Simulation summary

bare Co(0001), surface Co atom (bonded to 9 Co, and to O of the adsorbate; 0.1 Å above the adsorbate-free surface's top heavy atom; one of 3 alike) beside adsorbed atomic O, coverage 1.19 per nm² | PBEsol ΔSCF on r²SCAN+rVV10 geometries (remark: about the mean of a spin-split line) | core-level Co 2p3/2 binding-energy shift (relative to the substrate's own line): 0.00 eV